Relaxed structures from a DFT study of an ordered monolayer of the phosphonic acid C8H19O3P (R-PO(OH)2 → RPO3H* + H*, R = octyl, H* on a surface anion) on bare monoclinic ZrO2(001)

They can include metastable forms, forms that only their symmetry keeps from distorting, and reference structures, such as a clean host or a free molecule. Many lattices were held, and may come from another functional. Learned potentials proposed many of the starting structures, and made any amorphous part.

A slab (8 C, 19 H, 19 O, 1 P and 8 Zr atoms), relaxed in rev-vdW-DF2 with the first 6 atoms held:
55
Lattice="5.1277 0 0 0 5.2321 0 0 0 42" pbc="T T F"
O 4.068 3.734 1
O 1.314 1.067 1.239
Zr 2.827 5.001 1.897
Zr 0.121 2.426 2.085
O 1.55 3.726 2.686
O 3.697 1.302 2.989
O 3.971 3.986 3.598
O 0.925 1.585 3.998
Zr 2.513 2.827 4.505
Zr 4.817 0.213 4.837
O 1.261 4.186 5.34
O 3.249 1.302 5.776
O 3.651 3.876 6.21
O 0.492 0.984 6.715
Zr 2.122 4.992 7.172
Zr 4.382 2.385 7.517
O 0.885 3.587 8
O 2.828 1.314 8.443
O 3.247 3.976 8.872
O 0.044 1.587 9.394
Zr 1.714 2.757 9.824
Zr 4.026 0.162 10.233
O 0.557 4.235 10.681
H 1.497 0.245 10.937
O 2.19 0.985 10.953
O 3.134 3.417 11.463
O 4.488 1.285 12.071
H 0.393 3.942 12.255
P 3.901 2.609 12.577
O 5.075 3.548 13.085
H 1.371 1.032 13.444
C 2.916 2.432 14.071
H 2.265 3.323 14.109
H 2.747 0.285 14.282
C 2.081 1.166 14.276
H 3.648 2.537 14.893
H 4.873 5.113 15.097
C 1.32 1.275 15.601
H 0.688 2.184 15.565
C 0.444 0.071 15.933
H 1.075 4.396 16.006
H 2.04 1.443 16.426
H 3.197 4.097 16.778
C 4.793 0.251 17.237
H 4.158 1.154 17.161
C 3.919 4.284 17.597
H 4.551 3.377 17.661
H 0.374 0.449 18.065
H 1.581 3.017 18.459
H 2.516 0.124 18.839
C 3.155 4.458 18.91
C 2.298 3.244 19.266
H 2.925 2.35 19.414
H 3.876 4.658 19.725
H 1.721 3.405 20.191

A slab (8 C, 19 H, 19 O, 1 P and 8 Zr atoms), relaxed in rev-vdW-DF2 with the first 6 atoms held:
55
Lattice="5.1277 0 0 0 5.2321 0 0 0 42" pbc="T T F"
O 4.068 3.734 1
O 1.314 1.067 1.239
Zr 2.827 5.001 1.897
Zr 0.121 2.426 2.085
O 1.55 3.726 2.686
O 3.697 1.302 2.989
O 3.965 3.981 3.602
O 0.942 1.567 3.97
Zr 2.505 2.826 4.51
Zr 4.82 0.221 4.826
O 1.237 4.165 5.362
O 3.26 1.301 5.783
O 3.633 3.874 6.214
O 0.54 1.059 6.639
Zr 2.107 5.002 7.176
Zr 4.394 2.385 7.513
O 0.805 3.674 8.053
O 2.88 1.297 8.473
O 3.209 3.963 8.842
O 0.269 1.358 9.271
Zr 1.685 2.804 9.825
Zr 4.011 0.228 10.194
O 5.042 3.583 10.756
H 4.328 2.896 10.925
O 3.017 1.827 11.029
O 2.262 4.475 11.285
O 0.187 0.642 11.946
P 1.388 5.071 12.461
H 2.762 1.422 12.582
H 0.554 2.942 13.017
O 2.345 0.801 13.283
C 0.971 3.767 13.615
H 1.923 3.405 14.041
H 4.266 4.728 14.299
H 4.092 2.253 14.622
C 5.107 4.151 14.724
C 4.58 2.88 15.394
H 0.471 4.809 15.464
H 0.305 2.278 15.764
H 2.47 1.306 16.194
H 2.785 3.795 16.204
C 3.594 3.115 16.537
C 2.989 1.802 17.037
H 3.807 1.114 17.328
H 4.1 3.639 17.372
H 0.917 0.146 17.811
H 1.203 2.647 17.931
C 2.023 1.957 18.211
C 1.43 0.623 18.668
H 2.252 5.169 18.945
H 2.543 2.439 19.062
H 4.746 1.427 19.581
C 0.458 0.761 19.838
H 0.036 5.018 20.132
H 0.961 1.188 20.722

A slab (8 C, 19 H, 19 O, 1 P and 8 Zr atoms), relaxed in rev-vdW-DF2 with the first 6 atoms held:
55
Lattice="5.1277 0 0 0 5.2321 0 0 0 42" pbc="T T F"
O 4.068 3.734 1
O 1.314 1.067 1.239
Zr 2.827 5.001 1.897
Zr 0.121 2.426 2.085
O 1.55 3.726 2.686
O 3.697 1.302 2.989
O 3.97 3.985 3.599
O 0.931 1.576 3.992
Zr 2.513 2.822 4.504
Zr 4.818 0.212 4.837
O 1.253 4.17 5.354
O 3.257 1.302 5.767
O 3.65 3.88 6.209
O 0.503 0.995 6.711
Zr 2.119 4.983 7.174
Zr 4.4 2.4 7.516
O 0.874 3.612 8.04
O 2.828 1.327 8.421
O 3.249 3.973 8.873
O 0.031 1.607 9.4
Zr 1.744 2.686 9.835
Zr 3.951 0.199 10.234
O 0.612 4.285 10.819
O 2.251 1.002 10.9
H 1.28 5.065 10.963
O 3.159 3.48 11.445
O 4.591 1.383 12.052
P 3.834 2.609 12.569
H 0.286 4.017 12.603
H 1.785 1.726 13.221
O 4.851 3.589 13.313
C 2.613 2.172 13.801
H 2.226 3.105 14.245
H 3.682 0.379 14.411
H 1.24 0.063 14.832
C 3.082 1.181 14.876
C 1.873 0.569 15.587
H 3.743 1.69 15.603
H 1.242 1.376 16.006
H 2.924 4.043 16.306
H 0.456 3.594 16.434
C 2.222 4.808 16.694
C 0.975 4.124 17.257
H 2.765 0.096 17.508
H 0.265 4.897 17.608
H 4.617 1.936 18.089
H 1.971 2.373 18.058
C 1.254 3.145 18.397
C 5.115 2.469 18.923
H 1.755 3.678 19.229
H 4.4 3.245 19.253
H 0.963 0.705 19.76
C 0.259 1.495 20.069
H 4.462 1.005 20.414
H 0.705 2.017 20.932

A slab (8 C, 19 H, 19 O, 1 P and 8 Zr atoms), relaxed in rev-vdW-DF2 with the first 6 atoms held:
55
Lattice="5.1277 0 0 0 5.2321 0 0 0 42" pbc="T T F"
O 4.068 3.734 1
O 1.314 1.067 1.239
Zr 2.827 5.001 1.897
Zr 0.121 2.426 2.085
O 1.55 3.726 2.686
O 3.697 1.302 2.989
O 3.959 3.982 3.609
O 0.958 1.54 3.949
Zr 2.5 2.817 4.517
Zr 4.83 0.218 4.822
O 1.187 4.114 5.409
O 3.305 1.3 5.755
O 3.588 3.865 6.212
O 0.64 1.149 6.616
Zr 2.08 4.974 7.201
Zr 4.419 2.386 7.488
O 0.507 4.002 8.138
O 3.077 1.112 8.408
O 3.123 3.705 8.828
O 0.363 1.53 9.338
Zr 4.56 4.942 9.807
Zr 1.967 2.487 10.149
O 1.107 4.312 10.688
H 2.187 0.013 10.978
O 2.973 0.715 10.967
O 3.832 3.341 11.35
O 0.883 2.104 12.023
H 3.338 1.072 12.383
P 4.69 2.71 12.519
O 3.798 1.575 13.16
H 1.213 0.072 13.341
C 4.865 3.816 13.931
H 4 4.501 13.891
H 1.876 3.919 14.246
C 1.018 4.612 14.176
H 4.686 3.142 14.789
H 2.285 1.718 15.034
H 5.077 0.803 15.383
C 0.849 0.168 15.482
C 2.033 1.047 15.874
H 2.929 0.419 16.04
H 0.63 4.691 16.306
H 3.183 3.441 16.706
H 0.857 2.503 16.952
C 1.752 1.875 17.128
C 2.916 2.771 17.547
H 3.81 2.149 17.739
H 1.487 1.204 17.969
H 4.108 5.151 18.389
H 1.727 4.246 18.577
C 2.61 3.616 18.783
C 3.783 4.495 19.214
H 4.65 3.882 19.51
H 2.32 2.947 19.616
H 3.519 5.139 20.069

A slab (16 C, 38 H, 54 O, 2 P and 24 Zr atoms), relaxed in rev-vdW-DF2 with the first 18 atoms held:
134
Lattice="-10.2553 5.2321 0 -5.1277 -5.2321 0 0 0 42" pbc="T T F"
O -11.315 -1.499 1
O -6.187 -1.498 1
O -11.315 3.734 1
O -14.069 1.067 1.239
O -8.942 1.067 1.239
O -3.814 1.067 1.239
Zr -12.556 -0.231 1.897
Zr -7.429 -0.231 1.897
Zr -2.301 -0.231 1.897
Zr -5.007 -2.806 2.085
Zr -10.134 2.426 2.085
Zr -5.007 2.426 2.085
O -8.705 -1.506 2.686
O -3.577 -1.506 2.686
O -8.705 3.726 2.686
O -6.558 -3.93 2.989
O -11.686 1.302 2.989
O -6.558 1.302 2.989
O -6.282 -1.261 3.602
O -11.4 -1.23 3.571
O -11.403 3.986 3.584
O -4.185 -3.663 3.972
O -9.35 1.626 4.025
O -4.241 1.618 4.073
Zr -7.75 -2.394 4.535
Zr -2.603 -2.41 4.484
Zr -7.725 2.831 4.487
Zr -5.432 -5.015 4.829
Zr -10.562 0.214 4.821
Zr -5.461 0.175 4.869
O -3.844 -1.052 5.323
O -8.933 -0.93 5.291
O -8.981 4.179 5.352
O -7.013 -3.943 5.805
O -12.109 1.32 5.754
O -7.026 1.32 5.793
O -11.687 -1.348 6.137
O -6.604 -1.375 6.219
O -1.442 -1.341 6.185
O -4.583 -4.199 6.647
O -4.759 0.775 6.809
O -9.817 0.917 6.851
Zr -13.172 -0.144 7.104
Zr -3.013 -0.266 7.167
Zr -8.212 -0.326 7.25
Zr -5.902 2.353 7.447
Zr -5.854 -2.871 7.523
Zr -10.891 2.515 7.532
O -9.143 -2.087 7.641
O -4.18 -1.715 8.004
O -9.326 3.786 8.063
O -12.392 1.347 8.447
O -7.398 -4.002 8.537
O -7.45 1.273 8.478
O -12.013 -1.21 8.705
O -1.817 -1.289 8.791
O -6.849 -1.37 8.868
O -4.89 -3.746 9.312
O -5.221 1.766 9.448
O -9.22 -0.593 9.599
O -10.138 1.971 9.557
Zr -8.593 -2.507 9.741
Zr -3.405 -2.44 9.883
Zr -11.081 0.257 9.947
Zr -8.407 3.03 9.904
Zr -0.929 0.01 10.093
Zr -6.416 0.218 10.061
O -4.366 -0.52 10.377
O -9.524 4.391 10.828
O -12.657 1.243 11.038
O -7.031 -3.538 11.119
O -11.794 -1.465 11.247
O -7.81 1.356 11.178
H -4.056 -0.414 11.303
O -2.114 -1.289 11.383
H -13.3 0.668 11.51
H -8.555 0.811 11.568
O -6.711 -1.127 11.72
O -4.695 -2.77 11.82
O -9.459 -2.384 11.791
P -6.187 -2.549 12.049
O -10.128 0.106 12.046
H -11.948 3.29 11.973
P -10.548 -1.377 12.214
H -1.491 0.174 13.107
H -6.674 1.556 13.226
C -6.648 -2.988 13.733
H -7.725 -2.754 13.796
C -11.093 -1.736 13.892
C -6.4 -4.479 14.018
H -12.019 -1.148 14.03
H -2.439 -1.723 14.144
C -6.217 1.999 14.127
H -5.333 -4.646 14.247
H -5.248 1.487 14.269
H -6.117 -2.327 14.438
H -10.346 -1.326 14.594
H -7.684 -0.238 14.589
H -3.201 0.497 14.959
C -2.113 -1.357 15.136
C -2.156 0.172 15.127
H -13.472 1.377 15.111
H -8.123 2.189 15.122
C -7.14 1.717 15.314
H -11.324 3.532 15.265
C -7.335 0.218 15.535
H -6.351 -0.245 15.753
H -8.707 -2.134 15.939
H -9.21 4.38 16.028
H -4.038 -1.655 16.073
H -1.865 0.573 16.116
C -13.217 1.7 16.14
C -2.994 -2.005 16.203
H -6.744 2.187 16.233
H -12.182 1.348 16.32
H -9.308 0.292 16.419
C -8.312 -0.13 16.659
H -4.941 -3.863 16.938
C -8.438 -1.637 16.891
C -14.108 -0.503 17.049
C -14.164 1.021 17.13
H -7.446 -2.047 17.169
H -2.681 -1.666 17.209
H -4.723 1.193 17.208
H -13.102 -0.876 17.304
H -7.99 0.361 17.597
H -10.449 -1.612 17.678
H -9.698 4.252 17.735
C -9.461 -2.025 17.958
C -4.441 1.694 18.15
H -13.918 1.35 18.157
H -3.477 1.267 18.473
H -9.193 -1.545 18.916
H -5.195 1.432 18.908

A slab (16 C, 38 H, 54 O, 2 P and 24 Zr atoms), relaxed in rev-vdW-DF2 with the first 18 atoms held:
134
Lattice="-10.2553 5.2321 0 -5.1277 -5.2321 0 0 0 42" pbc="T T F"
O -11.315 -1.499 1
O -6.187 -1.498 1
O -11.315 3.734 1
O -14.069 1.067 1.239
O -8.942 1.067 1.239
O -3.814 1.067 1.239
Zr -12.556 -0.231 1.897
Zr -7.429 -0.231 1.897
Zr -2.301 -0.231 1.897
Zr -5.007 -2.806 2.085
Zr -10.134 2.426 2.085
Zr -5.007 2.426 2.085
O -8.705 -1.506 2.686
O -3.577 -1.506 2.686
O -8.705 3.726 2.686
O -6.558 -3.93 2.989
O -11.686 1.302 2.989
O -6.558 1.302 2.989
O -6.278 -1.254 3.593
O -11.397 -1.233 3.575
O -11.412 3.987 3.585
O -4.197 -3.657 3.981
O -9.342 1.611 4.023
O -4.228 1.609 4.049
Zr -7.74 -2.399 4.522
Zr -2.609 -2.41 4.491
Zr -7.719 2.821 4.485
Zr -5.457 -5.008 4.829
Zr -10.554 0.205 4.837
Zr -5.443 0.18 4.857
O -3.853 -1.057 5.338
O -8.929 -0.956 5.296
O -8.996 4.177 5.322
O -7.032 -3.94 5.805
O -12.117 1.31 5.768
O -7.013 1.304 5.796
O -11.698 -1.363 6.138
O -6.575 -1.377 6.2
O -1.465 -1.348 6.184
O -4.62 -4.21 6.655
O -4.707 0.85 6.785
O -9.794 0.926 6.839
Zr -13.248 -0.202 7.079
Zr -8.111 -0.269 7.205
Zr -3.016 -0.262 7.189
Zr -10.979 2.445 7.518
Zr -5.847 2.38 7.482
Zr -5.869 -2.86 7.556
O -9.171 -1.904 7.76
O -4.215 -1.701 8.034
O -9.413 3.73 8.034
O -12.502 1.284 8.438
O -7.402 -3.98 8.542
O -7.396 1.299 8.503
O -12.11 -1.262 8.673
O -1.868 -1.316 8.782
O -6.892 -1.267 8.858
O -4.924 -3.755 9.338
O -5.1 1.793 9.458
O -10.302 1.901 9.534
Zr -8.5 -2.393 9.827
Zr -3.436 -2.46 9.918
O -9.422 -0.563 9.885
Zr -11.286 0.147 9.905
Zr -8.53 2.913 9.85
Zr -0.937 -0.054 10.086
Zr -6.326 0.337 10.201
O -4.33 -0.558 10.412
H -8.763 0.495 10.736
O -9.507 4.369 10.817
O -8.129 1.244 11.032
O -12.707 1.127 11.115
O -7.038 -3.748 11.208
O -11.759 -1.687 11.206
H -4.012 -0.373 11.324
O -2.068 -1.401 11.367
H -13.429 0.511 11.406
O -6.838 -1.335 11.48
O -4.718 -2.793 11.821
O -9.306 -2.201 11.84
P -6.222 -2.649 12.023
O -5.861 1.228 12.133
H -11.953 3.267 12.068
P -5.646 2.749 12.18
H -11.484 0.127 12.875
H -7.687 -3.131 13.81
C -6.608 -2.907 13.756
C -11.157 -1.798 13.805
C -11.058 -0.264 13.812
H -7.564 -0.258 13.809
H -9.999 0.044 13.83
H -12.47 2.109 13.808
H -6.065 -3.829 14.032
H -7.063 3.114 14.027
H -5.313 -1.239 14.323
H -10.498 -2.261 14.559
C -6.238 -1.732 14.678
H -10.937 2.356 14.676
H -3 -0.836 14.789
C -7.364 -0.705 14.8
C -11.949 1.916 14.766
H -12.85 -0.032 14.996
C -11.832 0.401 14.953
H -8.499 1.796 15.013
H -8.288 -1.234 15.106
H -6.163 0.952 15.494
H -6.004 -2.135 15.68
C -2.512 -1.099 15.749
H -1.48 -0.701 15.685
C -7.062 0.395 15.815
H -3.771 1.413 15.843
H -3.486 -3.023 15.94
H -11.357 0.175 15.927
C -12.71 2.612 15.893
C -8.229 1.365 15.998
H -9.348 3.894 16.109
H -9.121 0.797 16.329
H -7.052 3.048 16.691
H -7.392 -3.705 16.782
H -6.81 -0.059 16.794
C -3.283 1.105 16.783
C -3.245 -0.417 16.905
H -12.242 2.359 16.864
H -4.276 -0.81 16.962
C -7.962 2.494 16.993
C -9.134 3.47 17.109
H -10.041 2.909 17.399
H -3.838 1.567 17.615
H -13.134 -0.038 17.829
H -2.757 -0.7 17.856
H -7.74 2.063 17.988
C -14.022 -0.629 18.106
H -14.881 0.059 18.151
H -8.728 4.208 19.121

A slab (16 C, 38 H, 54 O, 2 P and 24 Zr atoms), relaxed in rev-vdW-DF2 with the first 18 atoms held:
134
Lattice="-10.2553 5.2321 0 -5.1277 -5.2321 0 0 0 42" pbc="T T F"
O -11.315 -1.499 1
O -6.187 -1.498 1
O -11.315 3.734 1
O -14.069 1.067 1.239
O -8.942 1.067 1.239
O -3.814 1.067 1.239
Zr -12.556 -0.231 1.897
Zr -7.429 -0.231 1.897
Zr -2.301 -0.231 1.897
Zr -5.007 -2.806 2.085
Zr -10.134 2.426 2.085
Zr -5.007 2.426 2.085
O -8.705 -1.506 2.686
O -3.577 -1.506 2.686
O -8.705 3.726 2.686
O -6.558 -3.93 2.989
O -11.686 1.302 2.989
O -6.558 1.302 2.989
O -11.421 -1.242 3.593
O -6.278 -1.249 3.587
O -11.416 3.981 3.613
O -4.192 -3.666 3.99
O -9.328 1.583 3.98
O -4.195 1.576 3.995
Zr -7.738 -2.407 4.493
Zr -2.612 -2.418 4.522
Zr -7.749 2.828 4.503
Zr -5.426 -5.029 4.845
Zr -10.585 0.233 4.826
Zr -5.433 0.207 4.832
O -9.009 -1.039 5.316
O -3.875 -1.074 5.364
O -9.016 4.15 5.394
O -6.991 -3.936 5.764
O -12.144 1.295 5.787
O -6.995 1.305 5.756
O -11.74 -1.35 6.192
O -6.615 -1.355 6.173
O -1.469 -1.364 6.251
O -4.595 -4.207 6.701
O -9.741 1.05 6.67
O -4.63 0.985 6.714
Zr -8.158 -0.237 7.122
Zr -13.251 -0.232 7.195
Zr -2.999 -0.247 7.172
Zr -5.858 -2.838 7.49
Zr -5.871 2.402 7.49
Zr -10.932 2.409 7.602
O -9.389 -1.63 7.964
O -4.309 -1.549 8.063
O -9.402 3.71 8.159
O -7.431 -3.904 8.4
O -7.427 1.302 8.408
O -12.484 1.294 8.511
O -12.084 -1.287 8.815
O -7.038 -1.279 8.778
O -1.926 -1.233 8.935
O -5.113 -3.6 9.372
O -10.057 1.513 9.36
O -5.127 1.666 9.447
Zr -8.544 -2.502 9.772
Zr -3.549 -2.296 9.93
Zr -8.359 2.665 9.877
Zr -6.245 0.08 10.101
Zr -11.46 0.243 10.187
Zr -1.212 0.276 10.239
O -9.685 -0.932 10.731
O -4.688 -0.992 10.806
O -13.264 1.106 10.925
O -2.866 1.086 10.866
O -9.951 3.815 10.988
O -7.6 1.175 11.056
H -9.071 -0.324 11.214
O -7.205 -1.672 11.402
O -12.338 -1.365 11.385
O -2.019 -1.539 11.645
H -6.593 3.265 11.841
H -13.517 0.957 11.857
O -10.839 1.529 11.88
P -10.896 3.053 12.014
O -5.663 -3.664 12.085
P -6.645 -2.582 12.555
H -3.153 1.354 12.585
H -13.814 -0.649 12.979
H -3.981 -1.181 13.235
O -7.91 -3.257 13.279
H -6.414 -0.489 13.613
C -10.321 3.382 13.701
C -6.036 -1.497 13.868
C -9.298 4.514 13.893
H -14.937 0.249 14.024
H -9.848 2.423 13.972
H -11.827 0.039 14.125
C -4.533 -1.44 14.153
H -11.2 3.488 14.354
H -4.174 -2.439 14.467
H -2.203 -0.079 14.687
H -6.583 -1.813 14.775
H -4.615 0.581 14.913
H -7.94 3.199 14.917
C -12.292 -0.038 15.127
H -9.559 0.416 15.104
C -8.344 4.221 15.053
C -4.25 -0.408 15.251
H -12.653 0.979 15.379
C -2.773 -0.287 15.609
H -5.579 -4.078 15.947
H -10.943 -1.525 15.916
H -2.406 -1.253 16.009
H -8.89 4.208 16.016
C -11.231 -0.479 16.138
C -9.973 0.389 16.132
H -7.198 0.821 16.065
H -8.004 -3.457 16.224
H -4.835 -0.657 16.157
H -10.24 1.434 16.385
C -2.477 0.821 16.619
H -8.621 -1.144 16.825
C -6.11 -4.259 16.902
C -8.888 -0.104 17.091
C -7.635 0.772 17.076
H -3.724 -2.83 17.179
H -11.667 -0.492 17.156
H -0.585 0.015 17.292
H -7.868 1.805 17.384
H -6.162 -2.181 17.492
H -3.019 0.624 17.564
H -6.859 0.387 17.757
C -5.766 -3.138 17.882
C -4.261 -3.013 18.124
H -9.299 -0.149 18.117
H -14.108 1.293 18.561
H -6.287 -3.314 18.84
H -4.023 -2.185 18.81

A slab (48 O and 24 Zr atoms), relaxed in rev-vdW-DF2 with the first 18 atoms held:
72
Lattice="-10.2553 5.2321 0 -5.1277 -5.2321 0 0 0 42" pbc="T T F"
O -11.315 -1.499 1
O -6.187 -1.498 1
O -11.315 3.734 1
O -14.069 1.067 1.239
O -8.942 1.067 1.239
O -3.814 1.067 1.239
Zr -12.556 -0.231 1.897
Zr -7.429 -0.231 1.897
Zr -2.301 -0.231 1.897
Zr -5.007 -2.806 2.085
Zr -10.134 2.426 2.085
Zr -5.007 2.426 2.085
O -8.705 -1.506 2.686
O -3.577 -1.506 2.686
O -8.705 3.726 2.686
O -6.558 -3.93 2.989
O -11.686 1.302 2.989
O -6.558 1.302 2.989
O -11.417 -1.254 3.597
O -6.288 -1.259 3.644
O -11.426 3.991 3.594
O -9.295 1.543 3.94
O -4.197 -3.663 3.987
O -4.181 1.537 3.967
Zr -7.732 -2.453 4.536
Zr -2.63 -2.404 4.514
Zr -7.747 2.809 4.483
Zr -5.467 -5.006 4.84
Zr -10.553 0.223 4.8
Zr -5.383 0.183 4.851
O -9.028 -1.107 5.371
O -9.045 4.136 5.365
O -3.924 -1.144 5.485
O -7.06 -4.022 5.709
O -12.098 1.296 5.721
O -6.957 1.27 5.732
O -11.771 -1.378 6.194
O -1.476 -1.359 6.175
O -6.616 -1.419 6.335
O -9.642 1.101 6.592
O -4.59 -4.125 6.727
O -4.544 1.096 6.682
Zr -8.117 -0.22 7.098
Zr -13.328 -0.291 7.158
Zr -2.951 -0.206 7.233
Zr -11.008 2.371 7.457
Zr -5.862 2.403 7.452
Zr -5.687 -2.778 7.809
O -9.546 -1.379 8.08
O -9.595 3.831 8.167
O -12.393 1.102 8.308
O -7.296 1.23 8.339
O -4.451 -1.157 8.449
O -7.133 -4.085 8.457
O -1.909 -1.514 8.712
O -12.174 -1.418 8.902
O -7.139 -1.348 9.085
O -10.087 1.513 9.334
O -4.86 1.625 9.371
O -4.832 -3.563 9.571
Zr -0.543 -0.229 9.849
Zr -8.911 -2.044 9.857
Zr -8.418 2.545 9.884
Zr -6.012 0.107 10.061
Zr -11.542 0.321 10.072
Zr -3.325 -1.978 10.296
O -9.249 4.08 10.806
O -10.066 -0.911 10.886
O -2.043 -0.531 11.044
O -7.357 1.239 10.997
O -12.577 1.642 11.05
O -4.889 -1.012 11.179
